Computed values

Calculations on Cu substituting for Ag in Ca2AgGa3Ge4 (P-4m2) (25% Cu) with GGA-PBEsol yield a mean density of states in a window of roughly ±0.4 eV centred on E_F of 0.301 states/eV per atom.

Calculations on a neutral Sn-on-Cu antisite defect (Sn_Cu) in CuPd2Sn (#123) (32-atom supercell) with HSEsol yield a mean density of states in a window of roughly ±0.4 eV centred on E_F of 0.398 states/eV per atom.